Computed values

We ran r2SCAN on Sc2Zr3N6 (C2/m) and found that its ΔEf is -1.9 eV/atom.